Simulation summary

* wurtzite GaN (space group P63mc), Ca on Ga's site next to Mn on Ga's site, charge -1, spin 2, about Cs symmetry, nucleus: Ga with 4 N at 1.90 to 1.96 Å, 3.29 Å from the atom with the most spin, mean of 2 alike: HSE06 (remark: the isotropic part lacks core polarization) principal ⁶⁹Ga hyperfine value (smallest in size) 9.93 MHz, principal ⁶⁹Ga hyperfine value (middle in size) 10.6 MHz, principal ⁶⁹Ga hyperfine value (largest in size) 12.4 MHz